First-principles data

Crystal, Space group, experiment, Method, Result
trigonal Ti2Ag3LiSe6, P31m, -, r2SCAN+rVV10, crystallographic density D_x 5.73 g/cc; ΔE vs. competing phases 79 meV per atom; cohesive energy 3.90 eV per atom
trigonal Pd2Cu7Te12, P-31m, -, r2SCAN+rVV10, crystallographic density D_x 7.83 g/cc; ΔE vs. competing phases 69 meV per atom; cohesive energy 3.31 eV per atom; N(E_F) 0.56 per eV per atom
tetragonal NbSnAlO6, P4_2nm, -, SCAN, crystallographic density D_x 5.71 g/cc
tetragonal Al4InN5, I-4m2, -, DFT (r2SCAN), crystallographic density D_x 4.29 g/cc; ΔE vs. competing phases 65 meV per atom; cohesive energy 5.33 eV per atom
tetragonal Zn4GeAs2S3, I-4m2, -, DFT (r2SCAN), crystallographic density D_x 4.64 g/cc; ΔE vs. competing phases 26 meV per atom; cohesive energy 3.09 eV per atom
Ni5O8, P63mc, -, r2SCAN+U, crystallographic density D_x 5.62 g/cc; ΔE vs. competing phases 111 meV per atom
triclinic Mo2Hg2O7, P-1, -, DFT-PBEsol, crystallographic density D_x 5.86 g/cc; ΔE vs. competing phases 37 meV per atom
orthorhombic NbAlBa4O8, Cmmm, -, DFT (r2SCAN), crystallographic density D_x 6.18 g/cc; ΔE vs. competing phases 20 meV per atom; cohesive energy 6.05 eV per atom
double perovskite GaAgCs2Br6, -, -, r2SCAN+rVV10, crystallographic density D_x 4.96 g/cc; ΔE vs. competing phases 40 meV per atom; cohesive energy 2.98 eV per atom
cubic AlZn3Cu4, Im-3m, -, DFT (r2SCAN), crystallographic density D_x 7.90 g/cc; ΔE vs. competing phases 16 meV per atom; cohesive energy 3.09 eV per atom; N(E_F) 0.22 per eV per atom
K2Na6PdGa, P4/nmm, -, DFT (r2SCAN), crystallographic density D_x 1.66 g/cc; ΔE vs. competing phases 36 meV per atom; cohesive energy 1.61 eV per atom; N(E_F) 0.44 per eV per atom
NaCl-type dysprosium monosulfide, -, -, DFT (r2SCAN), crystallographic density D_x 7.76 g/cc; N(E_F) 0.42 per eV per atom
FeCo2Be, Fm-3m, -, DFT (r2SCAN), crystallographic density D_x 7.55 g/cc; ΔE vs. competing phases 54 meV per atom; cohesive energy 4.63 eV per atom; N(E_F) 0.63 per eV per atom
Y4Te2Se3, P-3m1, -, vdW-DF3-opt2, crystallographic density D_x 5.70 g/cc; ΔE vs. competing phases 87 meV per atom; N(E_F) 0.28 per eV per atom
rhombohedral GeAsTe3, R3m, -, r2SCAN+rVV10, crystallographic density D_x 6.35 g/cc; ΔE vs. competing phases 33 meV per atom; cohesive energy 2.92 eV per atom; N(E_F) 0.48 per eV per atom
monoclinic titanium monoxide, C2/m, "density 4.93 g/cm³ (α, monoclinic, theoretical density)", r2SCAN+U, crystallographic density D_x 4.77 g/cc; ΔE vs. competing phases 19 meV per atom
trigonal CsAsTeO6, P312, -, DFT (r2SCAN), crystallographic density D_x 4.76 g/cc; ΔE vs. competing phases -48 meV per atom; cohesive energy 3.93 eV per atom
monoclinic La2Si2ON4, P2_1, -, DFT-PBEsol, crystallographic density D_x 5.53 g/cc; ΔE vs. competing phases 60 meV per atom
tetragonal Be4CuCoFe2, P4/mmm, -, DFT (r2SCAN), crystallographic density D_x 6.04 g/cc; ΔE vs. competing phases 87 meV per atom; cohesive energy 4.26 eV per atom; N(E_F) 0.37 per eV per atom
orthorhombic SnBaGe, Pnma, -, DFT (r2SCAN), crystallographic density D_x 5.38 g/cc; cohesive energy 3.68 eV per atom
trigonal Nb6Mg3O11, P-3m1, -, r2SCAN+rVV10, crystallographic density D_x 5.70 g/cc; ΔE vs. competing phases -10 meV per atom; cohesive energy 6.60 eV per atom
tetragonal Mo2Zr2Hf4ON, I4/mmm, -, DFT (r2SCAN), crystallographic density D_x 11.08 g/cc; cohesive energy 6.58 eV per atom; N(E_F) 0.881 per eV per atom
triclinic Sr2Se7O16, P1, -, DFT-PBEsol, crystallographic density D_x 3.88 g/cc; ΔE vs. competing phases 32 meV per atom
RbTlS2, R-3m, -, r2SCAN+rVV10, crystallographic density D_x 5.56 g/cc; ΔE vs. competing phases 77 meV per atom; cohesive energy 3.06 eV per atom
orthorhombic Au5Na3S4, Ccc2, -, DFT (r2SCAN), crystallographic density D_x 7.12 g/cc; ΔE vs. competing phases 2 meV per atom; cohesive energy 3.30 eV per atom
hexagonal Nb6RbS8, P-6, -, DFT (r2SCAN), crystallographic density D_x 5.35 g/cc; ΔE vs. competing phases -69 meV per atom; cohesive energy 5.54 eV per atom; N(E_F) 0.14 per eV per atom
RbKSi6As6, Pmc21, -, r2SCAN+rVV10, crystallographic density D_x 3.46 g/cc; ΔE vs. competing phases 0 meV per atom; cohesive energy 3.83 eV per atom
rhombohedral Rh3B2, R-3c, -, DFT (r2SCAN), crystallographic density D_x 9.62 g/cc; ΔE vs. competing phases 42 meV per atom; cohesive energy 6.07 eV per atom; N(E_F) 0.39 per eV per atom
monoclinic palladium disulfide, P2_1/c, "PdS2 (orthorhombic, Pbca): density 4.71 g/cm³", r2SCAN+rVV10, crystallographic density D_x 4.94 g/cc; ΔE vs. competing phases -28 meV per atom; cohesive energy 3.87 eV per atom
monoclinic IrNi4Ta2, C2/m, -, DFT (r2SCAN), crystallographic density D_x 14.41 g/cc; ΔE vs. competing phases 63 meV per atom; cohesive energy 6.32 eV per atom; N(E_F) 0.44 per eV per atom
NaSiB3, R-3m, -, DFT (r2SCAN), crystallographic density D_x 2.35 g/cc; ΔE vs. competing phases -63 meV per atom; cohesive energy 5.02 eV per atom
tetragonal ZnSi6P2, I4_1/amd, -, DFT (r2SCAN), crystallographic density D_x 2.78 g/cc; ΔE vs. competing phases 39 meV per atom; cohesive energy 4.17 eV per atom